First-principles data

## Co2IrPdSi2 (P4mm)
LDA results
magnetization M: 0.00 μB/atom

## BaFe2H6 (P6/mmm)
r2SCAN results
magnetization M: 0.57 μB/atom

## NiVO4 (C2/c), (110) surface, 4.5 Å film
EV93 results
magnetization M: 0.17 μB/atom

## Al4Co2Cu (110) surface (I4/mmm), 9.8 Å slab
r2SCAN+rVV10 results
magnetization M: 0.39 μB/atom

## ZrCo2Al (Fm-3m), (110) surface, 8.5 Å film
HSE12s results
magnetization M: 0.59 μB/atom

## HfSe6TiV (Cm), two-dimensional structure, 1L nanosheet
r2SCAN results
magnetization M: 0.15 μB/atom

## MoO6Sn2 (P42/mnm)
HSE06 results
magnetization M: 0.22 μB/atom

## Fe9SSe7 (F-43m)
SOGGA results
remark: doubtful
magnetization M: 0.76 μB/atom

## Co3NiRu2 (11-20) surface (P3m1), 6.5 Å slab
HSEsol results
remark: doubtful: the cells may be in different spin or electronic states, so their differences needn't come from the stated change
magnetization M: 1.31 μB/atom

## CuMnRbSTe (C2221)
PBEsol results
remark: not the ground state
magnetization M: 1.00 μB/atom

## FeMnNiPd (11-20) surface (P3m1), 6.4 Å slab
HSE06 results
magnetization M: 2.02 μB/atom

## Ge2NiPd2V (001) surface (P-4m2), 6.6 Å slab
PBEsol results
magnetization M: 0.34 μB/atom

## ordered Ba0.5Ca1.5SrFeO6 (P-4)
MS-PBEl results
remark: doubtful
magnetization M: 0.40 μB/atom

## Br4CsF2RbV (I-4m2)
LDA+U results
magnetization M: 0.11 μB/atom

## KH2NiPO5 (Pmn21), (100) surface, 11.0 Å film
LDA results
magnetization M: 0.20 μB/atom

## CoIr2 (100) surface (C2/m), 14.0 Å slab
BLYP results
magnetization M: 0.64 μB/atom

## BaCo3O5Sr (Imm2)
HSE06 results
magnetization M: 0.70 μB/atom

## AlFe3 (100) surface (I4/mmm), 6.0 Å slab
r2SCAN results
magnetization M: 1.88 μB/atom

## Ba2LaRuS5O (I4mm)
HSE06 results
remark: not the ground state
magnetization M: 0.30 μB/atom

## Bi2Fe (101) surface (I4/mcm), 6.5 Å slab
PBEsol results
magnetization M: 0.76 μB/atom

## Cl6HgIr (C2), two-dimensional structure, 1L nanosheet
rev-vdW-DF2 results
magnetization M: 0.12 μB/atom

## eta-Mn3N2 (110) surface, 4.0 Å slab
PBEsol results
remark: not the ground state
magnetization M: 1.15 μB/atom

## BaMnPtO6 (P312), (11-20) surface, 5.1 Å film
LDA+U results
magnetization M: 0.22 μB/atom

## BaRuPtO6 (P312), (11-20) surface, 7.9 Å film
r2SCAN results
remark: doubtful
magnetization M: 0.22 μB/atom

## Fe6Co (R-3)
r2SCAN results
magnetization M: 2.45 μB/atom

## Co12NiPd3 (P-6m2)
HSE06 results
remark: doubtful: the cells may be in different spin or electronic states, so their differences needn't come from the stated change
magnetization M: 1.48 μB/atom

## CuIO6Sr (11-20) surface (P312), 7.7 Å slab
r2SCAN results
magnetization M: 0.07 μB/atom

## Ni5Pr (P6/mmm)
PBEsol results
magnetization M: 0.05 μB/atom

## MnRu5Al4 (P4/mmm), (110) surface, 6.3 Å film
PBEsol results
magnetization M: 0.26 μB/atom

## AlFe2Ti (110) surface (Fm-3m), 8.1 Å slab
r2SCAN results
remark: doubtful
magnetization M: 0.51 μB/atom

## Br3FrMn (10-10) surface (P63/mmc), 13.2 Å slab
HSE12s results
remark: not the ground state
magnetization M: 1.00 μB/atom

## Co2Ni5Pd2, (100)-oriented slab, ~10 Å thick, indexed on the ordered crystal's axes, outermost Co replaced by Pt
WC results
magnetization M: 0.72 μB/atom